We ran DFT-r2SCAN on Sc2PtSn (P4/mmm) and found that its bandwidth of hyperbolic dispersion is 0.00 eV and its mean ε2 over 800–2500 nm (interband only, no Drude term) is 31.
When Cu2AsPO7 (Cm) is calculated with r²SCAN+U, the formation energy per atom is -1.56 eV atom⁻¹.
When Y2Sb2O (C2/m) is calculated with r²SCAN+rVV10, the volume per atom is 24.5 Å3/atom.
When Ru2ZnSi2 (P4/mbm) is calculated with DFT-r2SCAN, the ε′(633 nm) is 0.36 and the imaginary dielectric function ε2(633 nm) is 11.
We ran DFT-r2SCAN on BaH2TeO2F4 (Pmn2_1) and found that its size of the O NMR quadrupolar coupling CQ is 6.67 MHz and its highest ν_NQR(O) is 1.77 MHz.
When SrPb2OsO6 (P2_1/c) is calculated with DFT-r2SCAN, the avg. Bader vol. (Sr) is 16.5 Å^3, the avg. Bader vol. (Pb) is 21.5 Å^3, the avg. Bader vol. (Os) is 10.1 Å^3 and the avg. Bader vol. (O) is 13.5 Å^3.
When C16H14BN6Tl (P21) is calculated with r²SCAN+rVV10, the calculated band gap Eg is 3.27 eV.
When CdPaPuO6 (P42nm) is calculated with DFT-HSE06, the calculated band gap Eg is 2.99 eV.
When Ra2ScNpO6 (Fm-3m) is calculated with DFT-r2SCAN, the net magnetization is 0.00 μB per atom.
We ran DFT-r2SCAN on SrCeGe2O7 (C2) and found that its formation energy per atom is -2.62 eV atom⁻¹.
We ran DFT-r2SCAN on CaAgZn5 (Pnma) and found that its mean atoms-in-molecules (AIM) charge on Ca is 1.37 e, its mean atoms-in-molecules (AIM) charge on Ag is -0.50 e and its mean atoms-in-molecules (AIM) charge on Zn is -0.17 e.
When CaPtRhO6 (P-31c) is calculated with DFT-HSE06, the calculated band gap Eg is 0.22 eV.